DFT results

GFN1-xTB (tight binding) run on tellurobismuthite (Bi2Te3), uniaxially strained by +1.5% along [11-20] finished: lowest zone-centre optic mode frequency (negative when imaginary) = 45.66 1/cm
r2SCAN meta-GGA run on CsCl-type KH [Pm-3m, No. 221], biaxially strained by -1.2% in the (001) plane finished: lowest zone-centre optic mode frequency (negative when imaginary) = 454.1 1/cm, average electronic part of the relative permittivity = 2.917, static refractive index n(0) averaged over directions = 1.708, signed birefringence (nε − nω) = 0.004 [lab value: unstrained KH (Fm-3m): refractive index 1.453 (at 589 nm, 298 K)]
r2SCAN meta-GGA run on Sr4Sb2O [I4mm, No. 107], biaxially strained by +1.2% in the (001) plane finished: lowest zone-centre optic mode frequency (negative when imaginary) = 28.25 1/cm, average electronic part of the relative permittivity = 7.150, static refractive index n(0) averaged over directions = 2.674
PET-OMat-S (machine-learned potential) run on CuNiLuLa [Amm2, No. 38] finished: lowest zone-centre optic mode frequency (negative when imaginary) = 82.17 1/cm
r2SCAN+D3(BJ) run on BiSbSTe2 [Cm, No. 8], uniaxial strain ∥ [010]: +2%, transverse dimensions constant finished: lowest zone-centre optic mode frequency (negative when imaginary) = -54.39 1/cm
rigid-ion Morse (force field) run on ZrGeO4 [I41/a], at 5 GPa finished: lowest zone-centre optic mode frequency (negative when imaginary) = 169.9 1/cm
rVV10 run on Mo2WTaS8 [P3m1, No. 156] finished: lowest zone-centre optic mode frequency (negative when imaginary) = 16.66 1/cm
GGA-PBEsol run on CdPb6Se7 [I4/mmm, No. 139] finished: lowest zone-centre optic mode frequency (negative when imaginary) = -46.18 1/cm
PET-MAD-S 1.6 (machine-learned potential) run on SnGe8C3 [Pmm2, No. 25] finished: lowest zone-centre optic mode frequency (negative when imaginary) = -593.5 1/cm
SevenNet-0+D3(BJ) (machine-learned potential) run on GaCl3 [P-1, No. 2], 3 GPa finished: lowest zone-centre optic mode frequency (negative when imaginary) = 56.40 1/cm
rVV10 run on 1T-NbTe2 [P-3m1, No. 164], uniaxial strain ∥ [11-20]: +2.25%, transverse dimensions constant finished: lowest zone-centre optic mode frequency (negative when imaginary) = 101.9 1/cm
GGA-PBEsol run on Rh2GeSb [Pmc2_1, No. 26] finished: lowest zone-centre optic mode frequency (negative when imaginary) = 87.37 1/cm, electron-phonon coupling constant λ = 0.216, electronic MFP λe (T = 300 K) = 12.38 nm